First-principles data

According to RPBE, cubic PoO2 (Fm-3m) (compare: elements) has a band gap in RPBE of 1.64 eV.
According to RPBE, MgPd2Sb (Fm-3m) (compare: mixture) has a band gap in RPBE of 0.00 eV.
At the RPBE level, monoclinic Ti2GeSi (P2_1/m) (compare: elements) shows a band gap in RPBE of 0.00 eV.
At the RPBE level, rhombohedral AlSc15Mg8O32 (R-3m) (compare: mixture) shows a band gap in RPBE of 3.98 eV.
According to RPBE, Y2C electride (compare: elements) has a band gap in RPBE of 0.00 eV. Measurements on it find a band gap of 0 eV (metallic, no gap).
According to RPBE, CaAu2 (Imma) (compare: elements) has a band gap in RPBE of 0.00 eV.
According to RPBE, tetragonal Al4CoPr2Si2 (I4/mmm) (compare: mixture) (remark: 4f levels left out) has a band gap in RPBE of 0.00 eV.